First-principles data

Nb2CrMn3Co6 (C2/m) by PET-OMat-S (machine-learned potential) → shear modulus (Hill average) 80.74 GPa, Young's modulus (Hill average) 210.4 GPa, Poisson's ratio (Hill average) 0.303, longitudinal speed of sound in a polycrystal 5.895 km/s, transverse speed of sound in a polycrystal 3.133 km/s, elastic Debye temperature 446.5 K
Hf$_8$Co$_4$SnSb$_3$ (Cm) by HSE → density of states within about 0.4 eV of the Fermi level 0.481 states/eV per atom
N$_2$O (dinitrogen monoxide) (Pnma) by rev-vdW-DF2 (remark: doubtful: the differences between the cells may be largely numerical noise or rounding) → electron effective mass 1.88 m_e
Sc$_2$AlNbO$_7$ (C2/m), C2/m order with 100% unlike pairs by GGA-PBEsol → onset of strong absorption (10 per μm) 4.319 eV, reflectance at 589 nm 13.39 %, refractive index at 589 nm 2.154, extinction coefficient at 589 nm 0.000, refractive index at 193 nm 2.196, extinction coefficient at 193 nm 1.028
C$_4$H$_7$I$_2$NS$_2$ (Cc) by HISS (remark: doubtful) → electron effective mass 9.24 m_e
IrAg$_7$ (Fm$\bar{3}$m), at 6 GPa by CHGNet 0.3.0 (machine-learned potential) → volume 17 Å³/atom
Ba4Co (Fdd2) by MACE-MPA-0 (machine-learned potential) → lowest optical phonon at the zone centre (negative if imaginary) 29.37 cm⁻¹
AlNi (C2/m), +3% biaxial strain in the (001) plane, other dimensions held by r²SCAN → mean distance to the nearest neighbour 2.431 Å, shortest distance from Ni to its first shell of neighbours 2.411 Å, longest distance from Ni to its first shell of neighbours 2.863 Å
R-niobia, +0.75% biaxial strain in the (100) plane by HSE → theoretical smallest direct gap 4.591 eV, hole mass (harmonic mean over directions) 1.887 m_e [lab value: unstrained Nb2O5 (orthorhombic, Pbam): band gap 3.5 eV]
Ir$_2$Pd$_2$CoNi$_3$Si$_4$ (Fmm2), Fmm2 order by r²SCAN → density of states within about 0.4 eV of the Fermi level 0.491 states/eV per atom
B$_7$NP$_6$ (I$\bar{4}$m2), +3% biaxial strain in the (001) plane by GGA-PBEsol → volume 11 Å³/atom
Ag5Pt5Sn2 (Pmmm) by MS-B86bl → density of states within about 0.4 eV of the Fermi level 0.465 states/eV per atom
MnFe (C2/m) by PBEsol+DMFT → largest lasting moment of a d shell in the paramagnet 0.383 μB, largest instantaneous moment of a d shell 2.073 μB, mass enhancement of the quasiparticles 1.498
HfCrRuAl (F$\bar{4}$3m) by PBEsol+DMFT → theoretical band gap 0.4 eV
La$_2$Ru$_3$CoPb$_4$ (P$\bar{4}$m2) by r²SCAN → bulk modulus 91 GPa
RhPdP (P4/nmm), on the lattice of RhPdAs by r²SCAN+rVV10 → density of states within about 0.2 eV of the Fermi level 0.181 states/eV per atom
MnCo$_2$Pt$_8$ (C2/m), -3% biaxial strain in the (100) plane by PET-OMat-S (machine-learned potential) → volume 14 Å³/atom
Sr$_4$SeTe$_3$ (Cmmm), +2.4% uniaxial strain along [100] by GGA-PBEsol → volume 35 Å³/atom
L10 titanium monoaluminide, +1.5% shear strain between [110] and [001] by HSE → theoretical band gap 0.0 eV [lab value: unstrained TiAl (phase not stated): band gap 0 eV (metallic, no gap)]
GdNi2P2 (I4/mmm), -1.6% uniaxial strain along [100] by GGA-PBEsol → density of states within about 0.2 eV of the Fermi level 0.333 states/eV per atom, spin polarisation near the Fermi level -2.39 %, largest spin moment on one atom 6.750 μB, energy relative to the unstrained cell 2.663 meV/atom, uniaxial stress, positive in tension -3.807 GPa
ZrTaFe7 (Cm) by r²SCAN (remark: doubtful: it includes the strain energy of another functional's geometry) → formation energy 0.0 eV/atom
BaGa4O7 (Pmn21), -0.5% biaxial strain in the (001) plane by GGA-PBEsol → theoretical smallest direct gap 2.772 eV
PtWSe$_4$ (R$\bar{3}$m) by rev-vdW-DF2 → density of states within about 0.2 eV of the Fermi level 0.259 states/eV per atom
double perovskite NaLa$_2$TaO$_6$, +1.5% shear strain between [010] and [001] by HSE → theoretical band gap 5.7 eV
Ti$_2$CoCu (I4/mmm) by GGA-PBEsol → transverse speed of sound in a polycrystal 2.700 km/s, elastic Debye temperature 381.4 K
FeIr$_2$Al$_4$ (P4/mmm) by SCAN (remark: doubtful: it includes the strain energy of another functional's geometry) → energy relative to the I4/mmm order -13.63 meV/atom
Mg$_2$SnCdTe$_4$ (C2/m) by r²SCAN (remark: without LO-TO splitting) → highest zone-center phonon 208 cm-1
YSc2InC (P4/mmm) by GGA-PBEsol → density of states within about 0.2 eV of the Fermi level 0.221 states/eV per atom, shear modulus (Hill average) 78.19 GPa, Young's modulus (Hill average) 184.9 GPa, elastic constant C11 204.3 GPa, elastic constant C12 56.27 GPa, elastic constant C13 33.74 GPa
SnGe3C6 (Imm2) by r²SCAN → volume 12 Å³/atom
IrCo4NiGa2 (R-3m) by SevenNet-l3i5 (machine-learned potential) → bulk modulus 210 GPa
MnAgCu2 (R-3m), at 10 GPa by GGA-PBEsol → magnetic moment 0.0 μB/atom
HfS2 (P63/mmc) by rev-vdW-DF2 → median energy of the optical transitions 4.452 eV